First-principles data

NaCuZnF6 in P-31c was studied in r²SCAN, where its local magnetic moment on Cu equals 1.21 Bohr magnetons and its local magnetic moment on F equals 0.13 Bohr magnetons.

NaNi(SO₄)₂ in C2/m was studied in r2SCAN+U, where its local magnetic moment on Ni equals 1.52 Bohr magnetons.

Within r²SCAN, CuAmOS in P4/nmm is found to have a local magnetic moment on Cu of -0.03 Bohr magnetons, a local magnetic moment on Am of 5.42 Bohr magnetons and a local magnetic moment on O of -0.07 Bohr magnetons.

Co₂Ni₂Pt in C2/m was studied in r²SCAN, where its local magnetic moment on Co equals 2.07 Bohr magnetons, its local magnetic moment on Ni equals 0.83 Bohr magnetons and its local magnetic moment on Pt equals 0.37 Bohr magnetons.

FeNi₂Rh₉ in P4/mmm was studied in r²SCAN, where its local magnetic moment on Fe equals 3.37 Bohr magnetons and its local magnetic moment on Ni equals 1.02 Bohr magnetons.

Na₂TlMnCl₈ in P-1 was studied in r2SCAN+U+rVV10, where its local magnetic moment on Mn equals 3.76 Bohr magnetons.

ScZr₂In₃ in Cmmm was studied in r²SCAN, where its local magnetic moment on Sc equals 0.44 Bohr magnetons.

Within r2SCAN+U, CuIrF6 in P-1 is found to have a local magnetic moment on Cu of 0.79 Bohr magnetons and a local magnetic moment on Ir of 0.53 Bohr magnetons.

TlCaTiCl₆ in C2/c was studied in r2SCAN+U+rVV10, where its local magnetic moment on Ti equals 0.84 Bohr magnetons.

Within r²SCAN, MnFe₃N₄ in I-42m is found to have a local magnetic moment on Mn of -2.88 Bohr magnetons and a local magnetic moment on N of 0.11 Bohr magnetons.

Within r²SCAN, Rb₂NpIr₃O₁₂ in R-3m is found to have a local magnetic moment on Np of -1.03 Bohr magnetons.

Ba4CaCu2Cr4F28 in C2 was studied in r2SCAN+U, where its local magnetic moment on Cu equals -0.88 Bohr magnetons.

Within r2SCAN+U, PbNiCr₂O₈ in P-3m1 is found to have a local magnetic moment on Ni of 1.69 Bohr magnetons and a local magnetic moment on Cr of 0.05 Bohr magnetons.

Within r²SCAN, Ca₂PdInO₆ in P2₁/c is found to have a local magnetic moment on Pd of 0.27 Bohr magnetons.

AgTcF₆ in R-3 was studied in r²SCAN, where its local magnetic moment on Ag equals -0.20 Bohr magnetons, its local magnetic moment on Tc equals 1.30 Bohr magnetons and its local magnetic moment on F equals 0.04 Bohr magnetons.

Pu₂Ti₂O₅Te₂ in I4/mmm was studied in r2SCAN+rVV10, where its local magnetic moment on Pu equals 4.31 Bohr magnetons, its local magnetic moment on Ti equals 0.17 Bohr magnetons and its local magnetic moment on Te equals -0.13 Bohr magnetons.

Within r²SCAN, CrNiRh₆ in P4/mmm is found to have a local magnetic moment on Cr of -2.67 Bohr magnetons and a local magnetic moment on Ni of 0.90 Bohr magnetons.

Sc12Co6Sn in Im-3 was studied in r²SCAN, where its local magnetic moment on Sc equals -0.13 Bohr magnetons and its local magnetic moment on Co equals 0.70 Bohr magnetons.

Sr₆NiIn₂ in P2₁/c was studied in r²SCAN, where its local magnetic moment on Ni equals -0.06 Bohr magnetons and its local magnetic moment on In equals -0.09 Bohr magnetons.

BaMo6S8 in R-3 was studied in r²SCAN, where its local magnetic moment on Mo equals 0.17 Bohr magnetons.

Within r2SCAN+U, CuMg₄O₅ in I4/mmm is found to have a local magnetic moment on Cu of 0.69 Bohr magnetons.

Within r²SCAN, Zr₂Co₅AlB₂ in P4/mbm is found to have a local magnetic moment on Zr of -0.09 Bohr magnetons and a local magnetic moment on B of -0.04 Bohr magnetons.

Within r2SCAN+U, BaMoF₅ in P2₁2₁2₁ is found to have a local magnetic moment on Mo of 1.71 Bohr magnetons.

Cr₅Rh in P4/mmm was studied in r²SCAN, where its local magnetic moment on Rh equals 0.29 Bohr magnetons.

AgCrPuO₆ in P-31c was studied in r²SCAN, where its local magnetic moment on Ag equals -0.26 Bohr magnetons, its local magnetic moment on Cr equals 1.81 Bohr magnetons, its local magnetic moment on Pu equals 1.69 Bohr magnetons and its local magnetic moment on O equals -0.16 Bohr magnetons.

Within r²SCAN, SrCo4B4 in P42/n is found to have a local magnetic moment on Co of 0.57 Bohr magnetons.

NbFe4Sn in F-43m was studied in r²SCAN, where its local magnetic moment on Nb equals -0.99 Bohr magnetons and its local magnetic moment on Fe equals 2.67 Bohr magnetons.

Within r²SCAN, ScMnPt₆ in P4/mmm is found to have a local magnetic moment on Mn of 4.11 Bohr magnetons.

Fr₂LiGdBr₆ in Fm-3m was studied in r2SCAN+rVV10, where its local magnetic moment on Gd equals 6.97 Bohr magnetons.

In₂NpCl₃F₃ in Amm2 was studied in r²SCAN, where its local magnetic moment on Np equals 2.71 Bohr magnetons.

Within r2SCAN+U, Rb₃Cu₂FeCl₉ in P-3m1 is found to have a local magnetic moment on Cu of -0.26 Bohr magnetons and a local magnetic moment on Fe of 3.99 Bohr magnetons.

Within r²SCAN, YScFe₄ in F-43m is found to have a local magnetic moment on Y of -0.52 Bohr magnetons, a local magnetic moment on Sc of -0.80 Bohr magnetons and a local magnetic moment on Fe of 2.54 Bohr magnetons.